Computed values

[HSE06] 4H-SiC, silicon interstitial, lowest-energy configuration for each charge state (remark: not checked against measurements): Fermi level above E_V at which the stable charge state changes between 0 and -2, for a hydrostatic volume change of +1.5% = 3.091 eV, defect level E(0/-2) − E_v, (001) biaxial strain of +2% = 2.707 eV, ε(0/-2) − E_VBM for the lowest-energy orientation under [100] uniaxial stress at +1% strain = 3.015 eV
[HSE06] m-HfO2, complex of carbon incorporated on the oxygen sublattice and magnesium incorporated on the hafnium sublattice, lowest-energy configuration for each charge state (remark: the supercell may bias an open shell's anisotropy; its two charges lie on unlike sites or axes; a charge isn't stable at this strain; not checked against measurements): Fermi level above E_V at which the stable charge state changes between +1 and 0, for a hydrostatic volume change of +1.5% = 3.503 eV, defect level E(+1/0) − E_v, (001) biaxial strain of +2% = 3.496 eV
[HSE06] zincblende SiGe [F-43m, cubic], germanium–silicon divacancy, ordered phase of the alloy, minimum-energy defect configuration at each q (remark: the spin is unsure; a charge isn't stable at this strain; not checked against measurements): Fermi level above E_V at which the stable charge state changes between -2 and -3, for a hydrostatic volume change of +1.5% = 1.128 eV, (-2/-3) transition level above the valence band maximum under +2% biaxial (001) in-plane strain, for the lowest-energy orientation = 0.859 eV, ε(-2/-3) − E_VBM for the lowest-energy orientation under [110] uniaxial stress at +1% strain = 1.023 eV
[HSE06] rhombohedral perovskite LaAlO3, lanthanum–oxygen divacancy, lowest-energy configuration for each charge state (remark: rough, as the host's stress is far from linear; the supercell may bias an open shell's anisotropy; depends on the cell's size; a charge isn't stable at this strain; not checked against measurements): Fermi level above E_V at which the stable charge state changes between +1 and 0, for a hydrostatic volume change of +1.5% = 0.615 eV, ε(+1/0) − E_VBM for the lowest-energy orientation under [100] uniaxial stress at -1% strain = 0.468 eV
[HSE06] HfZrO4 [Pc], C on O's site next to Si on Hf's site, an ordered alloy, in its lowest form at each charge (remark: the supercell may bias an open shell's anisotropy; its two charges lie on unlike sites or axes; not checked against measurements): Fermi level above E_V at which the stable charge state changes between +1 and -2, for a hydrostatic volume change of +1.5% = 3.493 eV, ε(+1/-2) − E_VBM under [100] uniaxial stress at -1% strain = 3.523 eV, ε(+1/-2) − E_VBM under [100] uniaxial stress at +1% strain = 3.519 eV
[HSE06] bixbyite In2O3 [Ia-3], Al on In's site next to C on O's site, in its lowest form at each charge (remark: it may have changed its form; not checked against measurements): Fermi level above E_V at which the stable charge state changes between +4 and +2, for a hydrostatic volume change of +1.5% = 2.294 eV